{"formula": "rock-salt titanium(IV) carbide", "case": "O interstitial migration, path: the lowest for long-range travel", "xc": "PBEsol", "remark": "not checked against measurements", "ΔP_min, lowest principal value of the transition-state elastic dipole tensor less the orientational average of the ground-state one (P > 0 for expansion) [eV]": -0.3, "intermediate principal component of the activation elastic dipole, saddle point minus orientation-averaged ground state (positive if it expands the crystal) [eV]": 5.7, "largest eigenvalue of ΔPij = Pij(saddle) − ⟨Pij(ground state)⟩ averaged over orientations (positive for lattice expansion) [eV]": 5.7}
{"formula": "alpha-cobalt metal", "case": "Vac_Co-mediated Si_Co diffusion, path: the lowest for long-range travel within one plane", "xc": "RPBE", "remark": "a rival form or path lies close; this method missed its lab check", "ΔP_min, lowest principal value of the transition-state elastic dipole tensor less the orientational average of the ground-state one (P > 0 for expansion) [eV]": -0.7, "intermediate principal component of the activation elastic dipole, saddle point minus orientation-averaged ground state (positive if it expands the crystal) [eV]": 0.9, "largest eigenvalue of ΔPij = Pij(saddle) − ⟨Pij(ground state)⟩ averaged over orientations (positive for lattice expansion) [eV]": 5.3}
{"formula": "carbon (C)", "sg": "Fd-3m, cubic", "case": "Vac_C-mediated As_C diffusion, path: the lowest for long-range travel, charge -1", "xc": "HSE06", "remark": "depends on the cell's size; a rival form or path lies close; the same calculation in r2SCAN missed its lab check", "ΔP_min, lowest principal value of the transition-state elastic dipole tensor less the orientational average of the ground-state one (P > 0 for expansion) [eV]": -24.3, "intermediate principal component of the activation elastic dipole, saddle point minus orientation-averaged ground state (positive if it expands the crystal) [eV]": 24.5, "largest eigenvalue of ΔPij = Pij(saddle) − ⟨Pij(ground state)⟩ averaged over orientations (positive for lattice expansion) [eV]": 46.9}
{"formula": "HfO2", "sg": "Pca21", "case": "Fe migration by the interstitial mechanism, path: the lowest for long-range travel along one line, charge +3", "xc": "PBEsol", "remark": "a change of spin could lower the barrier; a rival form or path lies close; the supercell may bias an open shell's anisotropy; not checked against measurements", "ΔP_min, lowest principal value of the transition-state elastic dipole tensor less the orientational average of the ground-state one (P > 0 for expansion) [eV]": -14.7, "intermediate principal component of the activation elastic dipole, saddle point minus orientation-averaged ground state (positive if it expands the crystal) [eV]": -7.0, "largest eigenvalue of ΔPij = Pij(saddle) − ⟨Pij(ground state)⟩ averaged over orientations (positive for lattice expansion) [eV]": 9.8}
{"formula": "body-centered cubic molybdenum", "case": "Vac_Mo-mediated Ru_Mo diffusion, path: the lowest for long-range travel", "xc": "PBEsol", "remark": "a rival form or path lies close; this method missed its lab check", "ΔP_min, lowest principal value of the transition-state elastic dipole tensor less the orientational average of the ground-state one (P > 0 for expansion) [eV]": -4.4, "intermediate principal component of the activation elastic dipole, saddle point minus orientation-averaged ground state (positive if it expands the crystal) [eV]": 1.4, "largest eigenvalue of ΔPij = Pij(saddle) − ⟨Pij(ground state)⟩ averaged over orientations (positive for lattice expansion) [eV]": 1.7}
{"formula": "cubic boron monoarsenide", "sg": "F-43m, cubic", "case": "Mg interstitial migration, path: the lowest for long-range travel, charge +2", "xc": "HSE06", "remark": "not checked against measurements", "ΔP_min, lowest principal value of the transition-state elastic dipole tensor less the orientational average of the ground-state one (P > 0 for expansion) [eV]": -5.9, "intermediate principal component of the activation elastic dipole, saddle point minus orientation-averaged ground state (positive if it expands the crystal) [eV]": 8.2, "largest eigenvalue of ΔPij = Pij(saddle) − ⟨Pij(ground state)⟩ averaged over orientations (positive for lattice expansion) [eV]": 8.2}
{"formula": "4H-carborundum", "case": "Ga interstitial migration, path: the lowest for long-range travel within one plane, charge +1", "xc": "r²SCAN", "remark": "a rival form or path lies close; not checked against measurements", "ΔP_min, lowest principal value of the transition-state elastic dipole tensor less the orientational average of the ground-state one (P > 0 for expansion) [eV]": -0.9, "intermediate principal component of the activation elastic dipole, saddle point minus orientation-averaged ground state (positive if it expands the crystal) [eV]": 1.7, "largest eigenvalue of ΔPij = Pij(saddle) − ⟨Pij(ground state)⟩ averaged over orientations (positive for lattice expansion) [eV]": 8.2}
{"formula": "zinc-blende indium monophosphide", "sg": "F-43m, cubic", "case": "Li interstitial migration, path: the lowest for long-range travel, charge +1", "xc": "PBEsol", "remark": "the same calculation in r2SCAN missed its lab check", "ΔP_min, lowest principal value of the transition-state elastic dipole tensor less the orientational average of the ground-state one (P > 0 for expansion) [eV]": -0.6, "intermediate principal component of the activation elastic dipole, saddle point minus orientation-averaged ground state (positive if it expands the crystal) [eV]": 1.2, "largest eigenvalue of ΔPij = Pij(saddle) − ⟨Pij(ground state)⟩ averaged over orientations (positive for lattice expansion) [eV]": 1.2}
{"formula": "wurtzite ZnO", "sg": "P63mc", "case": "Al migration by the vacancy mechanism, path: the lowest for long-range travel within one plane, on Zn's site, paired with a vacancy of Zn, charge -1", "xc": "PBEsol", "remark": "a rival form or path lies close; not checked against measurements", "ΔP_min, lowest principal value of the transition-state elastic dipole tensor less the orientational average of the ground-state one (P > 0 for expansion) [eV]": -9.4, "intermediate principal component of the activation elastic dipole, saddle point minus orientation-averaged ground state (positive if it expands the crystal) [eV]": -3.8, "largest eigenvalue of ΔPij = Pij(saddle) − ⟨Pij(ground state)⟩ averaged over orientations (positive for lattice expansion) [eV]": -0.6}
{"formula": "β-gallium sesquioxide", "case": "F interstitial migration, path: the lowest for long-range travel along one line, charge -1", "xc": "PBEsol", "remark": "not checked against measurements", "ΔP_min, lowest principal value of the transition-state elastic dipole tensor less the orientational average of the ground-state one (P > 0 for expansion) [eV]": -6.8, "intermediate principal component of the activation elastic dipole, saddle point minus orientation-averaged ground state (positive if it expands the crystal) [eV]": -0.5, "largest eigenvalue of ΔPij = Pij(saddle) − ⟨Pij(ground state)⟩ averaged over orientations (positive for lattice expansion) [eV]": 2.8}
{"formula": "CuAu-type In0.5Ga0.5As", "case": "Vac_As-mediated N_As diffusion, an ordered alloy, path: the lowest for long-range travel along one line, charge +1", "xc": "r²SCAN", "remark": "a rival form or path lies close; not checked against measurements", "ΔP_min, lowest principal value of the transition-state elastic dipole tensor less the orientational average of the ground-state one (P > 0 for expansion) [eV]": -8.8, "intermediate principal component of the activation elastic dipole, saddle point minus orientation-averaged ground state (positive if it expands the crystal) [eV]": 9.3, "largest eigenvalue of ΔPij = Pij(saddle) − ⟨Pij(ground state)⟩ averaged over orientations (positive for lattice expansion) [eV]": 10.9}
{"formula": "diamond cubic elemental silicon", "case": "Vac_Si-mediated Ga_Si diffusion, path: the lowest for long-range travel, charge 0", "xc": "HSE06", "remark": "the same calculation in r2SCAN missed its lab check", "ΔP_min, lowest principal value of the transition-state elastic dipole tensor less the orientational average of the ground-state one (P > 0 for expansion) [eV]": -15.8, "intermediate principal component of the activation elastic dipole, saddle point minus orientation-averaged ground state (positive if it expands the crystal) [eV]": -7.6, "largest eigenvalue of ΔPij = Pij(saddle) − ⟨Pij(ground state)⟩ averaged over orientations (positive for lattice expansion) [eV]": 4.8}
{"formula": "face-centered cubic elemental rhodium", "case": "Vac_Rh-mediated Sn_Rh diffusion, path: the lowest for long-range travel", "xc": "r²SCAN", "remark": "the same calculation in PBEsol missed its lab check", "ΔP_min, lowest principal value of the transition-state elastic dipole tensor less the orientational average of the ground-state one (P > 0 for expansion) [eV]": -1.2, "intermediate principal component of the activation elastic dipole, saddle point minus orientation-averaged ground state (positive if it expands the crystal) [eV]": 3.1, "largest eigenvalue of ΔPij = Pij(saddle) − ⟨Pij(ground state)⟩ averaged over orientations (positive for lattice expansion) [eV]": 14.0}
{"formula": "sapphire (aluminum(III) oxide)", "case": "Vac_O-mediated F_O diffusion, path: the lowest for long-range travel, charge +3", "xc": "r²SCAN", "remark": "the pair may not be bound; a rival form or path lies close; not checked against measurements", "ΔP_min, lowest principal value of the transition-state elastic dipole tensor less the orientational average of the ground-state one (P > 0 for expansion) [eV]": -4.7, "intermediate principal component of the activation elastic dipole, saddle point minus orientation-averaged ground state (positive if it expands the crystal) [eV]": 2.1, "largest eigenvalue of ΔPij = Pij(saddle) − ⟨Pij(ground state)⟩ averaged over orientations (positive for lattice expansion) [eV]": 12.6}
{"formula": "wurtzite gallium mononitride", "case": "Ta interstitial migration, path: the lowest for long-range travel within one plane, charge +2", "xc": "r²SCAN", "remark": "a rival form or path lies close; the supercell may bias an open shell's anisotropy; not checked against measurements", "ΔP_min, lowest principal value of the transition-state elastic dipole tensor less the orientational average of the ground-state one (P > 0 for expansion) [eV]": -6.1, "intermediate principal component of the activation elastic dipole, saddle point minus orientation-averaged ground state (positive if it expands the crystal) [eV]": 0.9, "largest eigenvalue of ΔPij = Pij(saddle) − ⟨Pij(ground state)⟩ averaged over orientations (positive for lattice expansion) [eV]": 12.7}
{"formula": "α-titanium", "sg": "P63/mmc, hexagonal", "case": "Vac_Ti-mediated Ga_Ti diffusion, path: the lowest for long-range travel within one plane", "xc": "RPBE", "remark": "a rival form or path lies close; the same calculation in PBEsol missed its lab check", "ΔP_min, lowest principal value of the transition-state elastic dipole tensor less the orientational average of the ground-state one (P > 0 for expansion) [eV]": -2.3, "intermediate principal component of the activation elastic dipole, saddle point minus orientation-averaged ground state (positive if it expands the crystal) [eV]": -1.3, "largest eigenvalue of ΔPij = Pij(saddle) − ⟨Pij(ground state)⟩ averaged over orientations (positive for lattice expansion) [eV]": 8.5}
{"formula": "sinoite (disilicon dinitride oxide)", "case": "Sn interstitial migration, path: the lowest for long-range travel along one line, charge 0", "xc": "r²SCAN", "remark": "not checked against measurements", "ΔP_min, lowest principal value of the transition-state elastic dipole tensor less the orientational average of the ground-state one (P > 0 for expansion) [eV]": 0.8, "intermediate principal component of the activation elastic dipole, saddle point minus orientation-averaged ground state (positive if it expands the crystal) [eV]": 5.8, "largest eigenvalue of ΔPij = Pij(saddle) − ⟨Pij(ground state)⟩ averaged over orientations (positive for lattice expansion) [eV]": 16.2}
{"formula": "monoclinic zirconium(IV) oxide", "case": "W interstitial migration, path: the lowest for long-range travel along one line, charge +2", "xc": "r²SCAN", "remark": "a rival form or path lies close; not checked against measurements", "ΔP_min, lowest principal value of the transition-state elastic dipole tensor less the orientational average of the ground-state one (P > 0 for expansion) [eV]": -0.9, "intermediate principal component of the activation elastic dipole, saddle point minus orientation-averaged ground state (positive if it expands the crystal) [eV]": 9.0, "largest eigenvalue of ΔPij = Pij(saddle) − ⟨Pij(ground state)⟩ averaged over orientations (positive for lattice expansion) [eV]": 15.6}
{"formula": "C54 titanium disilicide", "sg": "Fddd, orthorhombic", "case": "Vac_Ti-mediated Ni_Ti diffusion, path: the lowest for long-range travel along one line", "xc": "r²SCAN", "remark": "not checked against measurements", "ΔP_min, lowest principal value of the transition-state elastic dipole tensor less the orientational average of the ground-state one (P > 0 for expansion) [eV]": 2.7, "intermediate principal component of the activation elastic dipole, saddle point minus orientation-averaged ground state (positive if it expands the crystal) [eV]": 9.4, "largest eigenvalue of ΔPij = Pij(saddle) − ⟨Pij(ground state)⟩ averaged over orientations (positive for lattice expansion) [eV]": 17.1}
{"formula": "ordered Hf0.5Zr0.5O2", "sg": "Pc, monoclinic", "case": "Ge interstitial migration, an ordered alloy, path: the lowest for long-range travel along one line, charge 0", "xc": "PBEsol", "remark": "a rival form or path lies close; not checked against measurements", "ΔP_min, lowest principal value of the transition-state elastic dipole tensor less the orientational average of the ground-state one (P > 0 for expansion) [eV]": -15.7, "intermediate principal component of the activation elastic dipole, saddle point minus orientation-averaged ground state (positive if it expands the crystal) [eV]": 5.9, "largest eigenvalue of ΔPij = Pij(saddle) − ⟨Pij(ground state)⟩ averaged over orientations (positive for lattice expansion) [eV]": 20.6}
{"formula": "low quartz (silicon(IV) oxide)", "case": "Au interstitial migration, path: the lowest for long-range travel along one line, charge -1", "xc": "r²SCAN", "remark": "a rival form or path lies close; not checked against measurements", "ΔP_min, lowest principal value of the transition-state elastic dipole tensor less the orientational average of the ground-state one (P > 0 for expansion) [eV]": -6.4, "intermediate principal component of the activation elastic dipole, saddle point minus orientation-averaged ground state (positive if it expands the crystal) [eV]": 0.2, "largest eigenvalue of ΔPij = Pij(saddle) − ⟨Pij(ground state)⟩ averaged over orientations (positive for lattice expansion) [eV]": 2.7}
{"formula": "MgO", "sg": "Fm-3m", "case": "Na migration by the vacancy mechanism, path: the lowest for long-range travel, on Mg's site, paired with a vacancy of Mg, charge -3", "xc": "r²SCAN", "remark": "the pair may not be bound; a rival form or path lies close; not checked against measurements", "ΔP_min, lowest principal value of the transition-state elastic dipole tensor less the orientational average of the ground-state one (P > 0 for expansion) [eV]": -2.1, "intermediate principal component of the activation elastic dipole, saddle point minus orientation-averaged ground state (positive if it expands the crystal) [eV]": -2.0, "largest eigenvalue of ΔPij = Pij(saddle) − ⟨Pij(ground state)⟩ averaged over orientations (positive for lattice expansion) [eV]": 16.0}
{"formula": "hcp elemental ruthenium", "case": "Vac_Ru-mediated Zr_Ru diffusion, path: the lowest for long-range travel", "xc": "PBEsol", "remark": "a rival form or path lies close; this method missed its lab check", "ΔP_min, lowest principal value of the transition-state elastic dipole tensor less the orientational average of the ground-state one (P > 0 for expansion) [eV]": -0.3, "intermediate principal component of the activation elastic dipole, saddle point minus orientation-averaged ground state (positive if it expands the crystal) [eV]": 7.0, "largest eigenvalue of ΔPij = Pij(saddle) − ⟨Pij(ground state)⟩ averaged over orientations (positive for lattice expansion) [eV]": 11.7}
{"formula": "fcc copper", "case": "Vac_Cu-mediated Ta_Cu diffusion, path: the lowest for long-range travel", "xc": "PBEsol", "remark": "a rival form or path lies close; this method missed its lab check", "ΔP_min, lowest principal value of the transition-state elastic dipole tensor less the orientational average of the ground-state one (P > 0 for expansion) [eV]": -6.4, "intermediate principal component of the activation elastic dipole, saddle point minus orientation-averaged ground state (positive if it expands the crystal) [eV]": 0.4, "largest eigenvalue of ΔPij = Pij(saddle) − ⟨Pij(ground state)⟩ averaged over orientations (positive for lattice expansion) [eV]": 4.8}
{"formula": "β-trisilicon tetranitride", "case": "In interstitial migration, path: the lowest for long-range travel along one line, charge +1", "xc": "PBEsol", "remark": "not checked against measurements", "ΔP_min, lowest principal value of the transition-state elastic dipole tensor less the orientational average of the ground-state one (P > 0 for expansion) [eV]": -0.5, "intermediate principal component of the activation elastic dipole, saddle point minus orientation-averaged ground state (positive if it expands the crystal) [eV]": 0.2, "largest eigenvalue of ΔPij = Pij(saddle) − ⟨Pij(ground state)⟩ averaged over orientations (positive for lattice expansion) [eV]": 0.2}
{"formula": "wurtzite aluminium nitride", "sg": "P63mc, hexagonal", "case": "Sb interstitial migration, path: the lowest for long-range travel within one plane, charge -1", "xc": "HSE06", "remark": "depends on the cell's size; a rival form or path lies close; not checked against measurements", "ΔP_min, lowest principal value of the transition-state elastic dipole tensor less the orientational average of the ground-state one (P > 0 for expansion) [eV]": -7.8, "intermediate principal component of the activation elastic dipole, saddle point minus orientation-averaged ground state (positive if it expands the crystal) [eV]": -7.7, "largest eigenvalue of ΔPij = Pij(saddle) − ⟨Pij(ground state)⟩ averaged over orientations (positive for lattice expansion) [eV]": 21.6}
{"formula": "zinc-blende gallium monoarsenide", "sg": "F-43m, cubic", "case": "P interstitial migration, path: the lowest for long-range travel, charge -1", "xc": "r²SCAN", "remark": "this method missed its lab check", "ΔP_min, lowest principal value of the transition-state elastic dipole tensor less the orientational average of the ground-state one (P > 0 for expansion) [eV]": -7.2, "intermediate principal component of the activation elastic dipole, saddle point minus orientation-averaged ground state (positive if it expands the crystal) [eV]": 3.6, "largest eigenvalue of ΔPij = Pij(saddle) − ⟨Pij(ground state)⟩ averaged over orientations (positive for lattice expansion) [eV]": 5.2}
{"formula": "A-lanthanum sesquioxide", "case": "W interstitial migration, path: the lowest for long-range travel within one plane, charge +2", "xc": "HSE06", "remark": "not checked against measurements", "ΔP_min, lowest principal value of the transition-state elastic dipole tensor less the orientational average of the ground-state one (P > 0 for expansion) [eV]": 6.6, "intermediate principal component of the activation elastic dipole, saddle point minus orientation-averaged ground state (positive if it expands the crystal) [eV]": 15.8, "largest eigenvalue of ΔPij = Pij(saddle) − ⟨Pij(ground state)⟩ averaged over orientations (positive for lattice expansion) [eV]": 32.5}
{"formula": "InGaZnO4", "sg": "P2/m", "case": "Pt migration by the interstitial mechanism, with its cations ordered, path: the lowest for long-range travel along one line, charge +2", "xc": "r²SCAN", "remark": "a rival form or path lies close; not checked against measurements", "ΔP_min, lowest principal value of the transition-state elastic dipole tensor less the orientational average of the ground-state one (P > 0 for expansion) [eV]": -5.3, "intermediate principal component of the activation elastic dipole, saddle point minus orientation-averaged ground state (positive if it expands the crystal) [eV]": 3.4, "largest eigenvalue of ΔPij = Pij(saddle) − ⟨Pij(ground state)⟩ averaged over orientations (positive for lattice expansion) [eV]": 6.5}